Computed values

When an intermediate of the gas-phase silylation Rh(acac)(cod) + Si2H6 → Rh(SiH3)(cod) + SiH3OC(CH3)(CHC(CH3)(O)) (singlet, whose only reacting bonds are the old Rh-O and the new Rh-Si; acac: acetylacetonate, cod: 1,5-cyclooctadiene) is calculated with ωB97X-D3(BJ), the length of the Rh–O bond that is cleaved in the reaction is 2.05 Å, the bond order (Mayer) of the Rh–O bond broken on going from reactants to products is 0.77, the d(Si–Si) of the breaking bond is 2.94 Å, the Si–Si Mayer bond order (breaking bond) is 0.15, the r_Rh–Si (bond formed during the reaction) is 2.30 Å and the Rh-Si Mayer bond order (bond formed by the reaction) is 0.89. When gaseous Rh(thd)(CO)2⁻ (doublet, anion of: dicarbonyl(2,2,6,6-tetramethyl-3,5-heptanedionato)rhodium) is calculated with ωB97X-D3(BJ), the Rh–O interatomic distance (central atom to ligand) is 2.249 Å, the Rh–C interatomic distance (central atom to ligand) is 1.846 Å, the C–Rh–C angle is 93 degrees, the smallest ∠(C–Rh–O) is 97 degrees, the widest C–Rh–O angle is 159 degrees and the O–Rh–O angle is 79 degrees.